Simulation summary

* amorphous InGaZnO4 of low density (5.53 g/cm³), In atom (neighbours O at 2.05, 2.09, 2.15 and 2.40 Å; nearest metal Ga at 2.89 Å; 1.83 Å from the defect) at an O vacancy (charge +1; the missing O was bonded to 1 In and 2 Ga; nearest metals Ga at 1.7 Å, In at 1.8 Å, Ga at 2.5 Å, Zn at 3.4 Å and In at 3.4 Å): r²SCAN (remark: a learned potential made the glass; this form is never the stable one in HSE06) s-channel spin population in the atom's projector augmented-wave sphere 0.039 electrons, np↑ − np↓ within the atomic PAW sphere 0.047 electrons, d-orbital spin population in the atom's PAW sphere 0.019 electrons
* interstitial oxygen in amorphous indium gallium zinc oxide (In:Ga:Zn = 4:1:1), at a site where it rests at charge 0 as a peroxide ion, with O bonded to In at 2.22 Å, In at 2.30 Å, In at 2.30 Å, and O bonded to In at 2.16 Å, In at 2.17 Å, Fermi level at the conduction band minimum, against ½O2: r²SCAN (remark: a learned potential made the glass; not checked against measurements, and a related check on crystals missed; a single hole may be bound too weakly; one site in one model; includes a lasting rearrangement of the glass) formation energy at charge -1 0.31 eV
* reaction Co(tmeda)Cl2* → Co(CH3N(CH3)CH2CHN(CH3)CH3)Cl2* + H* on Si-terminated CoSi2(111), tmeda: tetramethylethylenediamine: r2SCAN+rVV10//rev-vdW-DF2 (remark: the same calculation in rev-vdW-DF2 missed its lab check; the path may rise further; the barrier may be too low, as DFT didn't follow the whole path; only an estimate, as no saddle converged) intrinsic activation energy of the surface step, from the adsorbed reactant 1.72 eV, ETS relative to the gas-phase reactant -0.16 eV
* (111) face of bare copper, ordered monolayer of the phosphonic acid C8H19O3P (R-PO(OH)2 → RPO3H* + ½ H2, R = octyl), 5.21 × 10¹⁴ molecules/cm², 2 per cell: optB88-vdW on rev-vdW-DF2 geometries (remark: not checked against measurements; noisy by about 0.05 eV) WF of the uncoated surface 5.09 eV
* m-HfO2, point defect Cu_i, spin state with total moment 1 μB for defect charge +2 and 0 μB for defect charge +1: HSE (remark: such values missed their lab check) E(q = +2, Req of q = +1) − E(q = +2, Req of q = +2) 1.91 eV, E(q = +1, Req of q = +2) − E(q = +1, Req of q = +1) 1.47 eV
* amorphous In-Ga-Zn oxide (In:Ga:Zn = 3:1:2), O atom (neighbours Zn at 1.92 Å (which has 4 O), Zn at 2.08 Å (4 O), In at 2.17 Å (6 O), In at 2.24 Å (5 O); 1.94 Å from the defect) at an O vacancy (charge +2; the missing O was bonded to 2 In and 1 Zn; nearest metals Zn at 2.0 Å, In at 2.3 Å, In at 2.6 Å, Ga at 3.2 Å and Zn at 3.3 Å), 1 eV broadening, energy scale calibrated to ZnO's measured peak: r2SCAN with a full core hole (remark: such values missed their lab check; a learned potential made the glass) O K-edge XANES onset energy at σ = 0.25 Mb 531.87 eV, O K-edge XAS centroid (528–548 eV) 538.34 eV, energy of the 1st of 3 peaks in the oxygen K-edge X-ray absorption spectrum 533.3 eV, O K-edge absorption peak energy (2nd of 3 peaks) 537.5 eV, O K-edge absorption peak energy (3rd of 3 peaks) 544.4 eV
* NH2 on the (110) surface of molybdenum: RPBE//rev-vdW-DF2 (remark: the same calculation in rev-vdW-DF2 missed its lab check) formation energy w.r.t. NH3(g) + H2(g) -0.73 eV
* polar orthorhombic (Pca21) HfO2 with Al on 6.25% of the cation sites and F on 3.12% of the anion sites, stress-free, one quasi-random Hf30Al2O62F2 cell: GGA-PBEsol εr^S (static, mean) 23.1, clamped static relative permittivity along a (long axis) 21.2, constant-strain static dielectric constant, b-axis component 24.5, κ along the polar axis c (static, fixed strain) 23.6
* HfBr4 on non-crystalline Si3N4 with surface densities of 4.3 NH2 and 4.3 NH per nm², coverage 0.86 per nm², reacted: split into HfBr3 (on N) and Br (on Si), 1 Br-Hf bond opened: ωB97M-V//r2SCAN+rVV10 (remark: not checked against measurements; one small patch, and a learned potential made the glass; the surface is metastable, as it has a lower form; other products may be lower) reactive chemisorption energy, gas-phase reference (negative = exothermic) -2.41 eV
* hydroxylated monoclinic ZrO2(-111) surface (4.5 bridging OH/nm²), surface Zr atom (bonded to 6 O and H; 1.3 Å below the adsorbate-free surface's top heavy atom) beside reacted B2H6 (rearranged), θ = 0.75 nm⁻²: r2SCAN+rVV10 (remark: other products may be lower) Zr-O bond length (min) 2.01 Å, distance from Zr to its farthest bonded O neighbor 2.30 Å, internuclear distance of the zirconium-hydrogen bond 2.28 Å
* bare Mo(110) versus hydroxylated monoclinic ZrO2(-111), with 4.5 bridging OH per nm², initial uptake of MoCl5 after the inhibitor pyridine (100 Pa; a full layer wherever it stays), precursor at 10 Pa: transition-state theory on rev-vdW-DF2//r2SCAN+rVV10 (no better than guessing on published processes) (remark: this method missed its lab check on sticking probabilities; first steps on ideal surfaces, not a film's selectivity; this approach missed its lab check on selectivity; uptake on Mo(110) may be too high; uptake on ZrO2 may be too high) log10 of the relative uptake rate on Mo(110) versus ZrO2 at 250 °C 0.0
* amorphous indium gallium oxide with an atomic In:Ga ratio of 1:1, O atom (bonded to 1 In and 2 Ga; 3.10 Å from the defect) at interstitial H (charge +1; as a hydroxyl; nearest metals In at 2.7 Å, Ga at 2.7 Å, In at 2.7 Å, Ga at 2.8 Å and In at 2.9 Å): r²SCAN (remark: such values missed their lab check; a learned potential made the glass; includes a lasting rearrangement of the glass) oxygen-17 quadrupolar coupling C_Q 3.65 MHz, ηQ 0.13
* amorphous SiO2 with 4.1 OH/nm², phenol adsorbed, 10 Pa gas pressure, 1.45 nm² cell: transition-state theory on rev-vdW-DF2//r2SCAN+rVV10 (remark: not checked against measurements; one patch of a glass that a learned potential made; the reference surface relaxed to a lower form; the slab has a lower form) log10 of the equilibrium fractional coverage by the intact molecule at 250 °C, ignoring reactions -4.5
* non-crystalline In–Ga–Zn oxide with [In]:[Ga]:[Zn] = 2:1:2, O atom (bonded to 2 In and 2 Zn; 2.88 Å from the defect) at an O vacancy holding one H (charge +1; as H on metal; the missing O was bonded to 3 In and 1 Ga; nearest metals Ga at 1.8 Å, In at 2.4 Å, In at 2.5 Å, In at 2.5 Å and Ga at 3.6 Å): HSE06 on r2SCAN geometries (remark: such values missed their lab check; a learned potential made the glass) oxygen-17 quadrupolar coupling C_Q -2.00 MHz
* CHNH2* → NH2* + CH* on W(110): optB88-vdW//rev-vdW-DF2 (remark: the same calculation in rev-vdW-DF2 missed its lab check) intrinsic activation energy of the surface step, from the adsorbed reactant 0.44 eV
* SiO adsorbed on Ru(0001): optB88-vdW//rev-vdW-DF2 (remark: the same calculation in rev-vdW-DF2 missed its lab check) energy of adsorption (negative = exothermic) -2.68 eV, formation energy (gas-phase references: H2O, SiH4, H2) -1.45 eV
* the gas-phase reaction AuMe3(PMe3) + NH3 → AuMe2(NH2)(PMe3) + CH4: r2SCAN-D4//PBE0-D3(BJ) (remark: not checked against measurements) enthalpy change of the reaction at 298 K -12.9 kJ/mol
* amorphous indium gallium oxide with an atomic In:Ga ratio of 2:1, Ga atom (bonded to 4 O at 1.81 to 1.91 Å) (the lower in coupling of 2 such), defect-free, melt-quenched sample 1: r2SCAN with semicore states (remark: such values missed their lab check; a learned potential made the glass) NQCC C_Q for Ga-71 21.5 MHz
* free-standing rock-salt (Fm-3m) MgO(110) slab with 10 cation layers, 2 by 2 cell, each surface having taken up 5 H2O for every 50 Å²: r2SCAN+rVV10 (remark: not checked against measurements) σ_surf along the 5.92 Å cell vector (tension-positive convention) -2.92 N/m, surface stress σs perpendicular to the 5.92 Å cell vector (negative if compressive) -1.75 N/m, abs. shear surface stress (along the 5.92 Å cell axis) 0.00 N/m
* one Sb atom on free-standing monolayer GaSe with one Se vacancy in the upper face, at the transition state for passing through: r2SCAN+rVV10 energy required to deform the sheet 4.81 eV
* atomic F adsorbed on a free monolayer of h-BN, θ = 0.74 nm⁻²: r2SCAN+rVV10 (remark: the gap nearly closes, so it's sensitive to the cell and method) Bader net charge on the adsorbed molecule or its fragments -0.83 e, vacuum level shift ΔE_vac due to adsorption 0.45 eV, magnitude of the net Hirshfeld spin moment on the adsorbate 0.04 Bohr magnetons
* gas-phase reaction SiH2Br2 → SiHBr + HBr: optB88-vdW//ωB97M-V (remark: the same calculation in ωB97M-V missed its lab check on main-group barriers; the saddle lies below the separated products) ΔH‡_298 (single step) 228.5 kJ/mol
* 3C-SiC (space group F-43m), interstitial C, 3C polytype, charge +1, spin 1/2, about D2 symmetry, nucleus: Si with 4 C at 1.86 to 1.89 Å, 4.4 Å from the atom with the most spin, mean of 4 alike: HSE (remark: the isotropic part lacks core polarization) ²⁹Si A-tensor principal component of least magnitude -12.5 MHz, ²⁹Si principal hyperfine coupling constant (intermediate in magnitude) -12.8 MHz, silicon-29 hyperfine interaction along the principal axis of strongest coupling -17.3 MHz
* rock salt Al0.75Sc0.25N with Mg on 4.17% of the cation sites and O on 4.17% of the anion sites, stress-free, one quasi-random Al34Sc12Mg2N46O2 cell: GGA-PBEsol (remark: the same calculation in r2SCAN+rVV10 missed its lab check) ΔE relative to wurtzite 66.6 meV per formula unit
* the Σ3 (112)[1-10] symmetric tilt grain boundary (coherent twin) in bcc V: r²SCAN (remark: this method missed its lab check) grain boundary energy (γgb) 0.2 J/m², interfacial excess volume per unit area 0.14 Å
* orthorhombic (oIII, Pca2_1) ZrO2 with 1.56% of its oxygen sites left vacant without charge compensation, (111) layer strained +2% along both in-plane axes, Zr32O63 cell, single ferroelectric domain, long axis labeled 1, polarized along axis 3 relative to the fluorite structure: r²SCAN (remark: not checked against measurements) d33,f along the film normal -0.91 pm/V
* Mo⁻ production from gas-phase MoF by electron attachment with F atom loss: ωB97M-V//ωB97X-D3(BJ) (remark: not checked against measurements) thermochemical onset at 0 K 4.24 eV
* wurtzite-type AlN with scandium substituted on 16.7% of the cation sites, (0001) layer biaxially strained by +3%, one Al40Sc8N48 quasirandom cell, no configurational averaging: DFT-LDA (remark: not checked against measurements) clamped static relative permittivity perpendicular to the c axis 9.43, clamped static relative permittivity along the c axis 13.43
* gaseous Re(OH)3, name: trihydroxorhenium: ωB97M-V without VV10//ωB97X-D3(BJ) (remark: not checked against measurements) mean electronic polarisability at zero frequency 8.62 Å^3
* wurtzite GaN with Sc on 25% of the cation sites, (0001) film at -1% biaxial strain, one quasi-random Ga36Sc12N48 cell: r2SCAN+rVV10 CN_eff(Ga) 4.0, mean interatomic distance from Ga to its bonded neighbors 1.947 Å, CN_eff(Sc) 4.0, mean interatomic distance from Sc to its bonded neighbors 2.066 Å, CN_eff(N) 3.9, mean interatomic distance from N to its bonded neighbors 1.970 Å
* gaseous RuBr2(CO)3, name: dibromotricarbonylruthenium: ωB97M-V//ωB97X-D3(BJ) root-mean-square orbital radius r_rms of the excess electron (relaxed anion) 1.9 Å
* Pca2₁ HfO2 with 6.25% Al on cation sites, compensated by vacancies on 1.56% of O sites, ε = 0% (biaxial), (111) film, Hf30Al2O63 SQS supercell, uniform P reversal, spacer and polar layers trading places: r2SCAN+rVV10 (remark: not checked against measurements; another path to the same state is lower) energy barrier to polarisation reversal, ΔEb 61.7 meV per formula unit